| Compound | Symmetry | Theory | Result |
|---|---|---|---|
| triclinic KPb2CuF8 | P-1 | r2SCAN | hole mass (at 26° from [10−1]) 2.3 m_e; hole mass (at 11° from [101]) 2.7 m_e; hole mass (at 8° from the normal to the ac plane) 10 m_e |
| orthorhombic SrPb2CdF8 | Pmmm | r2SCAN | hole mass (along b) 1.8 m_e; hole mass (along c) 3.8 m_e; hole mass (along a) 5.2 m_e |
| monoclinic ZrTe2Br2 | C2/m | r2SCAN+rVV10 | hole mass (at 2° from [101]) 0.44 m_e; hole mass (at 6° from [10−1]) 1.1 m_e; hole mass (along b) 16 m_e |
| rhombohedral CsSbO3 | R-3 | r2SCAN | hole mass (in the ab plane) 6.0 m_e; hole mass (along c) 26 m_e |
| orthorhombic Na3AsOS3 | Cmc2_1 | r2SCAN | hole mass (along b) 3.9 m_e; hole mass (along a) 5.7 m_e; hole mass (along c) 15 m_e |
| monoclinic Ac2O2(O2) | C2/m | r2SCAN | hole mass (along b) 2.2 m_e; hole mass (at 2° from [10−1]) 2.2 m_e; hole mass (at 3° from [101]) 10 m_e |
| orthorhombic LiCoP3O9 | P2_12_12_1 | r2SCAN+U | hole mass (along c) 5.8 m_e; hole mass (along b) 6.2 m_e; hole mass (along a) 10 m_e |
| monoclinic C8H10K2N2Zn | C2/c | r2SCAN+rVV10 | hole mass (along c) 1.5 m_e; hole mass (normal to the bc plane) 39 m_e; hole mass (along b) 46 m_e |
| Ba3Sb4Se9 | P21/c | r2SCAN+rVV10 | hole mass (along a) 2.0 m_e; hole mass (along b) 3.8 m_e; hole mass (normal to the ab plane) 15 m_e |
| tetragonal Sb2O2BrCl | P4mm | r2SCAN+rVV10 | hole mass (in the ab plane) 0.65 m_e; hole mass (along c) 6.0 m_e |
| BaSrCeZrO6 | P-1 | r2SCAN | hole mass (at 6° from c) 2.4 m_e; hole mass (at 11° from [1−10]) 3.5 m_e; hole mass (at 9° from [110]) 7.0 m_e |
| orthorhombic CaGd2O4 | Pnma | r2SCAN | hole mass (along a) 3.6 m_e; hole mass (along b) 5.8 m_e; hole mass (along c) 9.5 m_e |
| monoclinic RaYAgS3 | C2/m | r2SCAN+rVV10 | hole mass (along b) 0.41 m_e; hole mass (along c) 0.77 m_e; hole mass (normal to the bc plane) 18 m_e |
| La4N2S3 | Pnnm | r2SCAN | hole mass (along a) 0.89 m_e; hole mass (along c) 0.89 m_e |
| monoclinic C7H4ONBr | P2_1 | r2SCAN+rVV10 | hole mass (at 33° from [101]) 8.9 m_e; hole mass (at 11° from [10−1]) 16 m_e |
| tetragonal CsScCl2F2 | P4/mmm | r2SCAN+rVV10 | hole mass (in the ab plane) 2.6 m_e; hole mass (along c) 3.3 m_e |
| triclinic KTcBr6Cl | P1 | r2SCAN+rVV10 | hole mass (at 18° from [1−10]) 3.2 m_e; hole mass (at 19° from [10−1]) 4.2 m_e; hole mass (at 8° from [111]) 47 m_e |
| monoclinic Tl3LaNd2Te6 | C2/m | r2SCAN+rVV10 | hole mass (normal to the ab plane) 0.21 m_e; hole mass (along a) 0.27 m_e; hole mass (along b) 0.27 m_e |
| FrPbAs | R3m | r2SCAN+rVV10 | hole mass (in the ab plane) 0.43 m_e; hole mass (along c) 0.31 m_e |
| CuGa3As2Te2 | P-4m2 | r2SCAN+rVV10 | hole mass (in the ab plane) 0.31 m_e; hole mass (along c) 0.63 m_e |
| monoclinic C6H5BrN2 | P2_1/c | r2SCAN+rVV10 | hole mass (at 2° from a) 1.6 m_e; hole mass (along b) 32 m_e |
| triclinic C14H16O4S | P-1 | r2SCAN+rVV10 | hole mass (at 9° from the normal to the bc plane) 5.9 m_e; hole mass (at 2° from b) 17 m_e |
| rhombohedral Mn3VBr8 | R-3m | r2SCAN+U+rVV10 | hole mass (in the ab plane) 5.8 m_e |
| hexagonal Sm3BeCrS7 | P6_3 | r2SCAN | hole mass (in the ab plane) 1.4 m_e; hole mass (along c) 0.71 m_e |
| tetragonal LiBaSF | P4/nmm | r2SCAN | hole mass (in the ab plane) 1.1 m_e |
| orthorhombic La2PdO4 | Cmce | r2SCAN | hole mass (along c) 1.4 m_e; hole mass (along b) 1.5 m_e |
| rhombohedral Sn3(PO4)F3 | R3 | r2SCAN | hole mass (in the ab plane) 3.3 m_e; hole mass (along c) 5.4 m_e |
| monoclinic RbNaAgF6 | C2 | r2SCAN | hole mass (at 10° from [10−1]) 26 m_e |
| Fe2WO6 | Pnnm | r2SCAN+U | hole mass (along b) 0.99 m_e; hole mass (along c) 1.2 m_e; hole mass (along a) 2.4 m_e |
| Ba2CoO4 | P21/c | r2SCAN+U | hole mass (along c) 4.2 m_e; hole mass (along b) 17 m_e |
| rhombohedral Li3WF7 | R3m | r2SCAN+U | hole mass (in the ab plane) 34 m_e; hole mass (along c) 46 m_e |
| rhombohedral TlInO2 | R-3m | r2SCAN | hole mass (in the ab plane) 0.88 m_e; hole mass (along c) 0.49 m_e |